Simulation summary

In3S4 (No. 8) | r2SCAN | theoretical density: 4.66 g cm⁻³ | energy relative to competing phases: 36 meV per atom | E_coh: 3.43 eV/atom
Al10Si2O19 (No. 6) | r2SCAN | bulk modulus B_0: 125 GPa [experiment: Al5SiO9.5 (alloy, mullite, Pbam): bulk modulus 169.4 GPa (single crystal, 298 K, derived from single-crystal elastic constants, Brillouin spectroscopy)]
ZrIBr (No. 58) | HSE06 | calculated E_gap: 1.0 eV
AcTe3 (Cmcm) | r2SCAN+rVV10 | ΔH_f: -1.3 eV/atom
TeS2O8 (No. 15) | r2SCAN+rVV10 | rigidity modulus: 11 GPa | elastic modulus (E): 27 GPa
TlLaSe2 (No. 227), temperature: 600, bands: hse06, carriers: holes, doping: 19 | perturbation theory (r2SCAN) | ion-clamped dielectric constant passed to AMSET: 7.2
Sb2Te3 (Pnma) | r2SCAN+rVV10 | theoretical density: 6.02 g cm⁻³ | energy relative to competing phases: 16 meV per atom | E_coh: 2.73 eV/atom [experiment: Sb2Te3 (R-3m): cohesive energy 2.53 eV per atom (heats of formation); Sb2Te3 (tetradymite, R-3m): density 6.44 g/cm³]
ZnSc15N16 (No. 229), (100) facet | r2SCAN | E_surf: 1.3 J/m2
2H delafossite cuprous chromite, temperature: 300 | r2SCAN+U | 4-phonon to total scattering rate ratio τ_4ph⁻¹/τ_tot⁻¹ for heat-carrying modes (phonon BTE, r2SCAN+U, 300 K): 14.3 % | r2SCAN+U BTE phonon MFP at 50% thermal conductivity accumulation at 300 K: 119.8 nm
CsK4Ba (P-3m1) | r2SCAN | transport spin polarization (negative if minority spins dominate): 0.00 % | lowest plasma frequency ω_p along any direction: 2.74 eV | intraband plasma frequency maximised over crystal directions: 3.17 eV | ρλ product: 29.2 10⁻¹⁶ Ω m² | ρλ along the best axis: 25.9 10⁻¹⁶ Ω m² | (ρλ)_max (worst axis): 39.2 10⁻¹⁶ Ω m²
CsLiZn2Te3 (P42/mmc) | r2SCAN+rVV10 | rigidity modulus: 8 GPa | elastic modulus (E): 23 GPa
Rb2Ba2ZrSb2Te2 (No. 15) | r2SCAN | theoretical density: 4.03 g cm⁻³ | energy relative to competing phases: 146 meV per atom | E_coh: 3.50 eV/atom